Calculated properties

According to r2SCAN, trigonal Li7SbS2 (P3m1) has a volume of 17.0 Å³ per atom.
According to r²SCAN+U, orthorhombic AgCoF4 (Cmcm) has a largest atomic moment of 3.02 μB, a magnetisation of 0.00 T and a lead of parallel spins over the best other order of -122 meV per magnetic atom.
According to r2SCAN, rhombohedral K2GeTeO6 (R3) has a theoretical least direct gap of 3.87 eV.
According to r2SCAN, tetragonal Ag3Sb (P4/mmm) has a net magnetic moment of 0.00 μB per atom.
According to r²SCAN+U, orthorhombic NiPdPt2O6 (Immm) (remark: the magnetic order is undecided) has a net magnetic moment of 0.10 μB per atom.
According to HSE06, YMoN2I2 (P21/m) has a theoretical least direct gap of 1.11 eV.
According to r²SCAN+rVV10, monoclinic BaBi2 (P21/m) has a volume of 37.4 Å³ per atom.
According to r2SCAN, hexagonal CaMgAl4 (P63mc) has a bulk modulus of 63 GPa.